Simulation summary

Within hybrid DFT (HSE06), Li2ZnGeSe2S2 [C2] is found to have a calculated E_g of 3.34 eV.
Within DFT (r2SCAN), monoclinic Cs2Bi6O3S6Cl2 [C2/m] is found to have a mass density of 6.28 g/cm3, a ΔE vs. competing phases of 35 meV atom⁻¹ and a cohesive energy of the solid of 3.34 eV per atom.
rhombohedral La2Ru3Os [R-3m] was studied in DFT (r2SCAN), where its E_form equals -0.13 eV per atom.
Within DFT (r2SCAN), trigonal Hf3Ta3Sn2C4 [P-3m1] is found to have a rigidity modulus of 100 GPa and an E-modulus of 256 GPa.
Within DFT (r2SCAN), triclinic Bi7SbO12 [P1] is found to have a net magnetic moment μ of 0.00 μB per atom.
Within hybrid DFT (HSE06), orthorhombic SrSiO2(OH)2 [Fdd2] is found to have a HSE06 conduction-band complexity factor of 1, a m_e* (HSE06, lightest direction) of 0.43 m_0, an effective mass m* of electrons along the axis of largest mass from the HSE06 hybrid functional of 0.47 m_0, a minimum same-k energy spacing from the lowest conduction band to the next near the conduction band minimum in HSE06 of 1.39 eV, an assured Fermi surface complexity factor for electrons from HSE06 of 1 and an assured DOS mass m_d* for electrons from HSE06 of 0.44 m_0.
Within DFT (r2SCAN), orthorhombic Zr3Au4Sn4 [Immm] is found to have a calculated E_g of 0.00 eV.
monoclinic CsCuMo3O10 [P21/m] was studied in hybrid DFT (HSE06), where its calculated min. direct gap equals 2.14 eV, its mass density equals 4.68 g/cm3 and its ΔE vs. competing phases equals 30 meV atom⁻¹.
Within DFT (r2SCAN), triclinic Cu4TaW3O16 [P1] is found to have an E_form of -1.83 eV per atom.
tetragonal BaAu2O2 [I41/amd] was studied in DFT (r2SCAN), where its E_form equals -1.27 eV per atom.
rhombohedral BaSrInTaO6 [R3] was studied in hybrid DFT (HSE06), where its calculated min. direct gap equals 6.06 eV.
Within DFT (r2SCAN), orthorhombic VSi3 [Cmcm] is found to have an E_form of 0.14 eV per atom.
CsNaSnSi5As4P2 [P21/m] was studied in DFT (r2SCAN), where its net magnetic moment μ equals 0.00 μB per atom.
As on Se's site in sulvanite-type Cu3TaSe4 [P-43m] was studied in the study of a defect (r2SCAN+rVV10, against HSE06's band edges), where its defect formation energy (DFE) with E_F at the center of the band gap, under defect-favoring growth conditions equals 0.67 eV.
orthorhombic dicalcium cuprate [Immm] was studied in DFT (r2SCAN), where its magnetic energy difference ΔE = E_other − E_FM (lowest-energy other order) equals -84 meV per magnetic atom.
zincblende manganese monoselenide [F-43m] was studied in r2SCAN+rVV10, where its weighted surface energy of the Wulff shape equals 0.64 J/m^2, its Wulff shape flatness equals 1, its elongation ratio of the Wulff shape equals 1, its sphericity Ψ of the equilibrium particle shape equals 0.90 and its formation energy of a 5-nanometer particle equals -0.776 eV per atom.
The (210) facet of cubic TlTaO3 [Pm-3m] was studied in r2SCAN+rVV10, where its specific surface energy equals 0.87 J/m^2.
Within r2SCAN+rVV10, the (101) facet of monoclinic PaOI3 [C2/m] is found to have a specific surface energy of 0.13 J/m^2.
Within r2SCAN+rVV10, trigonal Rh3Pt3Sn2Bi4 [P-3m1] is found to have a mass density of 13.08 g/cm3, a ΔE vs. competing phases of 15 meV atom⁻¹, a cohesive energy of the solid of 4.75 eV per atom and a N(E_F) of 0.49 per eV per atom.
orthorhombic Lu2NiSi6 [Cmmm] was studied in DFT (r2SCAN), where its mass density equals 6.44 g/cm3, its ΔE vs. competing phases equals 93 meV atom⁻¹, its cohesive energy of the solid equals 5.06 eV per atom and its N(E_F) equals 0.27 per eV per atom.
Within hybrid DFT (HSE06), Ti8Ge16O47Se [P1] is found to have a calculated E_g of 3.18 eV.
Within r2SCAN+U+rVV10, the (10-2) facet of monoclinic vanadium dioxide fluoride [P21/c] is found to have a specific surface energy of 0.32 J/m^2.
Within DFT (r2SCAN), trigonal Re7CN2 [P-3m1] is found to have a cell volume per atom of 11.8 Å³ per atom.
Within r2SCAN+rVV10, monoclinic AlIrBr2Cl4 [C2/c] is found to have a net magnetic moment μ of 0.00 μB per atom.